{"compound": "AuAsSe", "space_group": "Cm", "system": "calculated at 600 K", "method": "r²SCAN+rVV10", "median group velocity of heat-carrying phonons along the direction of highest thermal conductivity [km/s]": 1.6, "median lifetime of the phonons responsible for heat conduction along the easiest heat-flow direction [ps]": 10}
{"compound": "Ba2CuO2F2", "space_group": "I4/mmm", "system": "at 300 K", "method": "r2SCAN", "median group velocity of heat-carrying phonons along the direction of highest thermal conductivity [km/s]": 2.0, "median lifetime of the phonons responsible for heat conduction along the easiest heat-flow direction [ps]": 3.5}
{"compound": "MnFeOTe", "space_group": "P21/m", "system": "calculated at 300 K", "method": "r2SCAN", "median group velocity of heat-carrying phonons along the direction of highest thermal conductivity [km/s]": 1.6, "median lifetime of the phonons responsible for heat conduction along the easiest heat-flow direction [ps]": 6.1}
{"compound": "BaAu2SnSe4", "space_group": "I222", "system": "calculated at 300 K", "method": "r²SCAN+rVV10", "median heat-carrier speed in the least thermally conductive direction [km/s]": 0.76, "κ-weighted median phonon lifetime for transport along the least conductive direction [ps]": 11}
{"compound": "Pb2BiAuTe2S3", "space_group": "Pmmn", "system": "at 300 K", "method": "r²SCAN+rVV10", "median group velocity of heat-carrying phonons along the direction of highest thermal conductivity [km/s]": 1.3, "median lifetime of the phonons responsible for heat conduction along the easiest heat-flow direction [ps]": 4.2}
{"compound": "CsSb2S4", "space_group": "P-1", "system": "calculated at 300 K", "method": "r²SCAN+rVV10", "median group velocity of heat-carrying phonons along the direction of highest thermal conductivity [km/s]": 1.5, "median lifetime of the phonons responsible for heat conduction along the easiest heat-flow direction [ps]": 9.8}
{"compound": "BiGeTe3", "space_group": "P-31m", "system": "calculated at 300 K", "method": "r²SCAN+rVV10", "median heat-carrier speed in the least thermally conductive direction [km/s]": 0.77, "κ-weighted median phonon lifetime for transport along the least conductive direction [ps]": 53}
{"compound": "NiBSe3", "space_group": "C2/m", "system": "calculated at 300 K", "method": "r²SCAN+rVV10", "median group velocity of heat-carrying phonons along the direction of highest thermal conductivity [km/s]": 2.8, "median lifetime of the phonons responsible for heat conduction along the easiest heat-flow direction [ps]": 51}
{"compound": "BiMgIrO6", "space_group": "P-31c", "system": "calculated at 600 K", "method": "r2SCAN", "median heat-carrier speed in the least thermally conductive direction [km/s]": 1.3, "κ-weighted median phonon lifetime for transport along the least conductive direction [ps]": 4.6}
{"compound": "MnAs2S4", "space_group": "C2/m", "system": "at 300 K", "method": "r²SCAN+rVV10", "median group velocity of heat-carrying phonons along the direction of highest thermal conductivity [km/s]": 2.0, "median lifetime of the phonons responsible for heat conduction along the easiest heat-flow direction [ps]": 3.6}
{"compound": "MgTa2S4", "space_group": "Imm2", "system": "at 600 K", "method": "r2SCAN", "median group velocity of heat-carrying phonons along the direction of highest thermal conductivity [km/s]": 2.6, "median lifetime of the phonons responsible for heat conduction along the easiest heat-flow direction [ps]": 9.2}
{"compound": "Hf2ZrN4", "space_group": "Cmcm", "system": "calculated at 300 K", "method": "r2SCAN", "median group velocity of heat-carrying phonons along the direction of highest thermal conductivity [km/s]": 2.8, "median lifetime of the phonons responsible for heat conduction along the easiest heat-flow direction [ps]": 6.1}
{"compound": "CrPSe4", "space_group": "C2/m", "system": "calculated at 600 K", "method": "r²SCAN+rVV10", "median group velocity of heat-carrying phonons along the direction of highest thermal conductivity [km/s]": 1.9, "median lifetime of the phonons responsible for heat conduction along the easiest heat-flow direction [ps]": 14}
{"compound": "VSb3Se8", "space_group": "R-3m", "system": "calculated at 300 K", "method": "r²SCAN+rVV10", "median heat-carrier speed in the least thermally conductive direction [km/s]": 1.2, "κ-weighted median phonon lifetime for transport along the least conductive direction [ps]": 66}
{"compound": "Cs2AgNbS4", "space_group": "Fddd", "system": "at 300 K", "method": "r²SCAN+rVV10", "median group velocity of heat-carrying phonons along the direction of highest thermal conductivity [km/s]": 1.3, "median lifetime of the phonons responsible for heat conduction along the easiest heat-flow direction [ps]": 2.7}
{"compound": "Mn5O9F", "space_group": "P1", "system": "calculated at 300 K", "method": "r²SCAN+U+rVV10", "median heat-carrier speed in the least thermally conductive direction [km/s]": 1.6, "κ-weighted median phonon lifetime for transport along the least conductive direction [ps]": 32}